Within r2SCAN+rVV10, iPrOH adsorbed on hydroxylated monoclinic HfO2(-111), with 2.3 terminal OH and 2.3 bridging OH per nm² (coverage 0.76 per nm², intact) is found to have a shortest interfacial O-Hf bond, adsorbate O to substrate Hf of 2.27 Å, a H-bond distance (shortest), adsorbate O-H donor, H···O acceptor of 1.63 Å, a maximum change in O–H bond length upon adsorption of 0.044 Å and a maximum change in C–O bond length upon adsorption of 0.019 Å.